Formula & Case & Functional & Remark & Result \\
\hline
polar orthorhombic (Pca21) HfO2 with Y on 6.25% of the cation sites and compensating vacancies on 1.56% of the O sites, with the dopants filling adjacent cation planes in turn, normal to the polar phase's b axis & mechanically free, Hf30Y2O63 cell, homogeneous polarization reversal along the pathway through the tetragonal polymorph & HSE06 on r2SCAN+rVV10 geometries & not checked against measurements & switching barrier 58.3 meV per formula unit \\
wurtzite Al0.75Sc0.25N doped with 16.7% Gd on the cation sites & σ = 0, Al28Sc12Gd8N48 SQS (one configuration), homogeneous P reversal, wurtzite → h-BN-like → inverted wurtzite & DFT-r2SCAN & not checked against measurements & switching barrier 151.1 meV per formula unit; energy of the reversed state relative to the start, with the dopants left in place -3.2 meV per formula unit \\
polar Pca2₁ phase of HfO2 with 6.25 cat.% Sm and compensating vacancies on 1.56% of O sites & no applied stress, one quasirandom Hf30Sm2O63 supercell, lowest-energy route found for polarity inversion of 32 f.u., path unconstrained & HSE06 on r2SCAN+rVV10 geometries & not checked against measurements & switching barrier 59.5 meV per formula unit \\
polar Pca2₁ phase of ZrO2 with 12.5 cat.% Ga and compensating vacancies on 3.12% of O sites & no applied stress, one quasirandom Zr28Ga4O62 supercell, lowest-energy route found for polarity inversion of 32 f.u., path unconstrained & HSE06 on r2SCAN+rVV10 geometries & not checked against measurements; the polar phase is strongly distorted; the saddle is unconfirmed; may be too low & switching barrier 73.0 meV per formula unit \\
zirconium-doped Pca2_1 HfO2 (25% of cation sites) with the dopants filling neighbouring cation planes perpendicular to the polar c axis successively & stress-free conditions, Hf24Zr8O64 computational cell, 32 formula units reversing polarization by the lowest-barrier unconstrained path located & r2SCAN+rVV10 & not checked against measurements & switching barrier 59.1 meV per formula unit \\
polar Pca2₁ phase of ZrO2 with 9.38 cat.% Ba and compensating vacancies on 4.69% of O sites & no applied stress, one quasirandom Zr29Ba3O61 supercell, lowest-energy route found for polarity inversion of 32 f.u., path unconstrained & DFT-r2SCAN & not checked against measurements; the polar phase is strongly distorted; the saddle is unconfirmed & switching barrier 22.6 meV per formula unit \\
wurtzite AlN doped with 16.7% Gd on the cation sites & (0001) layer, +2% biaxial strain, one quasi-random Al40Gd8N48 structure, lowest polarization-inversion path found with no constraint on the path, 48 formula units & r2SCAN+rVV10 & not checked against measurements & switching barrier 59.6 meV per formula unit \\
polar Pca2₁ ZrO2 with cation-site fractions of 3.12% Lu and 3.12% Ta & no applied stress, one quasirandom Zr30LuTaO64 supercell, lowest-energy route found for polarity inversion of 32 f.u., path unconstrained & HSE06 on r2SCAN+rVV10 geometries & not checked against measurements & switching barrier 35.2 meV per formula unit \\